Calculations on zinc-blende GeSi (210) (F-43m, No. 216) with r²SCAN yield a surface energy of 1.41 J/m². With r²SCAN, we obtain for orthorhombic Er3Fe2C3 (100) (Pnma, No. 62) a surface energy of 1.46 J/m².